First-principles data

At the RPBE//r2SCAN+rVV10 level, the reaction H2S(g) → S(surface) + H2(g) on initially clean Mo(100) after adsorption of 10.1 S atoms per nm² (surface unit cell of 0.79 nm²) (remark: r2SCAN+rVV10 missed its lab check; r2SCAN+rVV10's magnetism here may be an artefact) shows an average reaction energy from zero to this coverage of -2.20 eV.